{"formula": "VRuPd", "sg": "No. 36", "xc": "r²SCAN", "ε_2 at 3 eV excluding the intraband (Drude) term": 27, "ε_2 at 5 eV excluding the intraband (Drude) term": 9.5}
{"formula": "Ca3LaB24", "sg": "No. 65", "xc": "r²SCAN", "ε_2 at 3 eV excluding the intraband (Drude) term": 5.6, "ε_2 at 5 eV excluding the intraband (Drude) term": 8.3}
{"formula": "Y3Mg3Zn2Al", "sg": "No. 189", "xc": "r²SCAN", "ε_2 at 0.5 eV excluding the intraband (Drude) term": 68, "ε_2 at 0.75 eV excluding the intraband (Drude) term": 31, "ε_2 at 1 eV excluding the intraband (Drude) term": 30, "ε_2 at 1.25 eV excluding the intraband (Drude) term": 36, "ε_2 at 1.5 eV excluding the intraband (Drude) term": 28, "ε_2 at 2 eV excluding the intraband (Drude) term": 23}
{"formula": "Cs2OsP2", "sg": "Ibam", "xc": "r2SCAN+rVV10", "ε_2 at 0.5 eV excluding the intraband (Drude) term": 2.8, "ε_2 at 0.75 eV excluding the intraband (Drude) term": 1.4, "ε_2 at 1 eV excluding the intraband (Drude) term": 1.7, "ε_2 at 1.25 eV excluding the intraband (Drude) term": 1.7, "ε_2 at 1.5 eV excluding the intraband (Drude) term": 2.0, "ε_2 at 2 eV excluding the intraband (Drude) term": 1.9}